Simulation summary

- Sn15Os3O14 (No. 8): r²SCAN calculated direct gap Eg^dir 2.05 eV, calculated band gap including spin-orbit coupling 1.95 eV
- TlRhF4 (C2/c): HSE06 calculated direct gap Eg^dir 2.76 eV, calculated band gap including spin-orbit coupling 2.62 eV, calculated direct gap Eg,dir with spin-orbit coupling included 2.76 eV
- Ba5Nb2O10 (No. 36): HSE06 calculated direct gap Eg^dir 4.22 eV, calculated band gap including spin-orbit coupling 4.16 eV
- PrGdV2O8 (No. 119): HSE06 (remark: 4f levels left out) calculated direct gap Eg^dir 4.49 eV